Calculations on non-crystalline K₂O/Li₂O-doped SiO₂ (16.8 mol% K₂O and 3 mol% Li₂O) with r²SCAN with HSE06's shift (remark: a learned potential made the glass) yield a theoretical Tauc gap of 6.15 eV and an index of refraction at 633 nm of 1.486. With r²SCAN with HSE06's shift, we obtain for non-crystalline Ga₂O₃-SiO₂-WO₃-ZnO (24.4 mol% WO₃, 22 mol% Ga₂O₃ and 19.5 mol% ZnO, balance SiO₂) (remark: a learned potential made the glass) a theoretical Tauc gap of 4.64 eV and an index of refraction at 633 nm of 1.732. Calculations on non-crystalline TiO₂-HfO₂-La₂O₃ (33.3 mol% HfO₂ and 11.1 mol% La₂O₃, balance TiO₂) with r²SCAN with HSE06's shift (remark: a learned potential made the glass) yield a theoretical Tauc gap of 4.22 eV and an index of refraction at 633 nm of 2.216. Calculations on non-crystalline SiO₂-MgO-Al₂O₃ (29.6 mol% MgO and 5.8 mol% Al₂O₃, balance SiO₂) with r²SCAN with HSE06's shift (remark: a learned potential made the glass) yield a theoretical Tauc gap of 6.19 eV and an index of refraction at 633 nm of 1.556. Calculations on non-crystalline P₀.₁Te₀.₄Se₀.₅ with r²SCAN with HSE06's shift (remark: a learned potential made the glass; this method failed a lab check: Tauc gap, between like materials) yield a theoretical Tauc gap of 0.876 eV. Calculations on non-crystalline Ge₀.₄₄Hf₀.₂₅Zr₀.₂Si₀.₁₁O₂ with r²SCAN with HSE06's shift (remark: a learned potential made the glass) yield a theoretical Tauc gap of 5.14 eV and an index of refraction at 633 nm of 1.872. With r²SCAN with HSE06's shift, we obtain for non-crystalline Te₄₉As₂₁Ge₁₅Se₁₅ (remark: a learned potential made the glass; this method failed a lab check: Tauc gap, between like materials) a theoretical Tauc gap of 0.875 eV. Calculations on non-crystalline Se₆₈Ge₂₀Sb₁₂ with r²SCAN with HSE06's shift (remark: a learned potential made the glass; this method failed a lab check: Tauc gap, between like materials) yield a theoretical Tauc gap of 1.57 eV. Calculations on non-crystalline B₂O₃-doped SiO₂ (8.7 mol% B₂O₃) with r²SCAN with HSE06's shift (remark: a learned potential made the glass) yield a theoretical Tauc gap of 8.50 eV and an index of refraction at 633 nm of 1.454. With r²SCAN with HSE06's shift, we obtain for amorphous Ge37Sb33Se30 (remark: a learned potential made the glass; this method failed a lab check: Tauc gap, between like materials) a theoretical Tauc gap of 0.322 eV. Calculations on amorphous Ge34Si8S34Se24 with r²SCAN with HSE06's shift (remark: a learned potential made the glass; this method failed a lab check: Tauc gap, between like materials) yield a theoretical Tauc gap of 1.60 eV. With r²SCAN with HSE06's shift, we obtain for amorphous Ti74Pb26 oxide (remark: a learned potential made the glass) a theoretical Tauc gap of 3.56 eV and an index of refraction at 633 nm of 2.440. With r²SCAN with HSE06's shift, we obtain for amorphous Ge22Se50Te28 (remark: a learned potential made the glass; this method failed a lab check: Tauc gap, between like materials) a theoretical Tauc gap of 1.29 eV. Calculations on non-crystalline SiO₂-B₂O₃-Al₂O₃ (13.9 mol% B₂O₃ and 12.7 mol% Al₂O₃, balance SiO₂) with r²SCAN with HSE06's shift (remark: a learned potential made the glass) yield a theoretical Tauc gap of 7.24 eV and an index of refraction at 633 nm of 1.472. Calculations on non-crystalline HfO₂-ZrO₂-Nb₂O₅ (20.1 mol% ZrO₂ and 5.8 mol% Nb₂O₅, balance HfO₂) with r²SCAN with HSE06's shift (remark: a learned potential made the glass) yield a theoretical Tauc gap of 4.58 eV and an index of refraction at 633 nm of 2.149. Calculations on non-crystalline Ge₀.₁Te₀.₇S₀.₂ with r²SCAN with HSE06's shift (remark: a learned potential made the glass; this method failed a lab check: Tauc gap, between like materials) yield a theoretical Tauc gap of 0.604 eV.